Computed values

According to HSE06 on r2SCAN geometries, C_As at the Ga core of the perfect 60° dislocation in cubic gallium arsenide GaAs (F-43m) (Burgers vector 1/2⟨110⟩, line along ⟨110⟩, glide plane (111), core structure: glide set, with a 5/7 ring and a single period, one defect per 16.0 Å of line) (remark: the same calculation in r2SCAN missed its lab check in Si; includes the potential of a charged line, which depends on the cell) has a binding energy to the dislocation (positive if they attract, Fermi level 0.17 eV above the valence band) of 0.71 eV and a binding energy to the dislocation (positive if they attract, Fermi level 1.08 eV above the valence band) of 0.71 eV. At the r2SCAN level, Cu substituting for Si at the C-core basal-plane 30° Shockley partial in hexagonal SiC (P63mc) (4H polytype, Burgers vector 1/3⟨1-100⟩, line along ⟨11-20⟩, glide plane (0001), core structure: glide set, with its core atoms paired along the line, one defect per 12.3 Å of line) (remark: this method missed its lab check in Si) shows a binding energy to the dislocation (positive if they attract, Fermi level 0.44 eV above the valence band) of 1.67 eV and a binding energy to the dislocation (positive if they attract, Fermi level 1.85 eV above the valence band) of 1.58 eV. According to PBEsol, substitutional Pd on the W site at the 1/2⟨111⟩ screw dislocation in cubic W (Im-3m) (slip vector 1/2⟨111⟩, line sense along ⟨111⟩, one defect per 8.2 Å of dislocation length) (remark: the same calculation in r2SCAN missed its lab check) has a binding energy to the dislocation (positive if they attract) of 1.23 eV. According to HSE06 on r2SCAN geometries, Na substituting for Ga at a mixed (a+c) threading dislocation in hexagonal gallium nitride GaN (P63mc) (b = (1/3)⟨11-23⟩, u = [0001], gliding on (1-100), lowest-energy core of those found, linear defect density 1/(10.4 Å)) (remark: the same calculation in r2SCAN missed its lab check in Si; may not be converged with the cell's size; the clean core glided as it trapped holes) has a binding energy to the dislocation (positive if they attract, Fermi level 1 eV above the valence band) of 4.67 eV and a binding energy to the dislocation (positive if they attract, Fermi level 2.79 eV above the valence band) of 2.49 eV. At the PBEsol level, Zn solute substituting for Mo at the 71° mixed dislocation with Burgers vector 1/2⟨111⟩ in cubic Mo (Im-3m) (dislocation with b = 1/2⟨111⟩ lying along ⟨111⟩ in the (110) slip plane, defect–image distance 8.1 Å along the line) (remark: the same calculation in r2SCAN missed its lab check in other metals) shows a binding energy to the dislocation (positive if they attract) of 0.68 eV. At the HSE06 on r2SCAN geometries level, La on an interstitial site at the Shockley partial with a 90° angle between Burgers vector and dislocation line in cubic Si (Fd-3m) (Burgers vector 1/6⟨112⟩, line along ⟨110⟩, glide plane (111), core structure: glide set, with the double-period reconstruction, one defect per 15.4 Å of line) (remark: the same calculation in r2SCAN missed its lab check) shows a binding energy to the dislocation (positive if they attract, Fermi level 0.09 eV above the valence band) of 3.27 eV and a binding energy to the dislocation (positive if they attract, Fermi level 0.97 eV above the valence band) of 2.53 eV. According to dielectric-dependent r2SCAN hybrid on r2SCAN geometries, O on an interstitial site at the Shockley partial with a 90° angle between Burgers vector and dislocation line in cubic Ge (Fd-3m) (Burgers vector 1/6⟨112⟩, line along ⟨110⟩, glide plane (111), core structure: glide set, with the double-period reconstruction, one defect per 16.1 Å of line) (remark: the same calculation in r2SCAN missed its lab check in Si; an electronic state is unsure) has a binding energy to the dislocation (positive if they attract, charge 0) of 0.98 eV. According to PBEsol, Mn solute substituting for Cu at the 60° dislocation with Burgers vector 1/2⟨110⟩ in cubic Cu (Fm-3m) (dislocation with b = 1/2⟨110⟩ lying along ⟨110⟩ in the (111) slip plane, defect–image distance 7.6 Å along the line) (remark: the same calculation in r2SCAN missed its lab check) has a binding energy to the dislocation (positive if they attract) of 0.10 eV. According to r2SCAN on PBEsol geometries, Si_Ru at the prismatic ⟨a⟩ edge dislocation in hexagonal Ru (P63/mmc) (dislocation with 1/3⟨11-20⟩ Burgers vector on the (1-100) slip plane, line sense along [0001], supercell length 8.5 Å per defect along the line) (remark: this method missed its lab check in other metals) has a binding energy to the dislocation (positive if they attract) of 1.49 eV. At the RPBE on PBEsol geometries level, Ir-site Mg impurity at the edge dislocation (b = 1/2⟨110⟩) in cubic Ir (Fm-3m) (dislocation with b = 1/2⟨110⟩ lying along ⟨112⟩ in the (111) slip plane, defect–image distance 9.4 Å along the line) (remark: the same calculation in r2SCAN missed its lab check in other metals) shows a binding energy to the dislocation (positive if they attract) of 0.75 eV. According to RPBE on PBEsol geometries, Al-site Fe impurity at the edge dislocation (b = 1/2⟨110⟩) in cubic Al (Fm-3m) (dislocation with b = 1/2⟨110⟩ lying along ⟨112⟩ in the (111) slip plane, defect–image distance 9.8 Å along the line) (remark: the same calculation in r2SCAN missed its lab check) has a binding energy to the dislocation (positive if they attract) of 0.26 eV. At the RPBE level, Ni-site Co impurity at the edge dislocation (b = 1/2⟨110⟩) in cubic Ni (Fm-3m) (dislocation with b = 1/2⟨110⟩ lying along ⟨112⟩ in the (111) slip plane, defect–image distance 8.7 Å along the line) (remark: the same calculation in r2SCAN missed its lab check) shows a binding energy to the dislocation (positive if they attract) of 0.03 eV.